[LAK] intermetallic PtNi₂ (#139): N(E) within ~0.2 eV of E_F = 0.965 states/eV per atom, avg. Fermi velocity v_F = 3.898 10⁵ m/s, spin polarisation of the electronic states near the Fermi level = -68.10 %, max. atomic spin moment m_s = 0.881 μB
[PBEsol] WS₂ (tungsten sulfide) (#136): N(E) within ~0.2 eV of E_F = 0.523 states/eV per atom